crystal & space group & system & method & remark & energy referenced to the solution from a ferromagnetic initial guess [meV per Mn atom] \\
\hline
PbMn₂F₆ (lead manganese fluoride) & P3̄1m & spins alternating (0001) planes & PBEsol0 & doubtful: it includes the strain energy of another functional's geometry & -1.67 \\
Sc5MnPd4 & P4/mmm & no spin & MS0 & doubtful: it includes the strain energy of another functional's geometry & -18.30 \\
melilite-type MnSr₂Ge₂OS₆ & - & no spin & DFT-r2SCAN & - & 3162 \\
Cd₄MnPd₅ intermetallic & P4/mmm & spins alternating (001) planes & DFT-PBEsol & doubtful & 26.61 \\
Mn₃Si₄ (manganese silicide) & I4/mmm & no spin & DFT (LDA) & doubtful: it includes the strain energy of another functional's geometry & -0.41 \\
Mn₂BaPSb & I4mm & no spin & DFT (LDA) & doubtful: it includes the strain energy of another functional's geometry & 114.1 \\
LaMn2GeSi & I4mm & spins alternating (100) planes & mBEEF & doubtful: it includes the strain energy of another functional's geometry & -305.9 \\
Rb₂MgMnF₆ (rubidium magnesium manganese fluoride) & Fm3̄m & no spin & MS2 & doubtful: it includes the strain energy of another functional's geometry & 2572 \\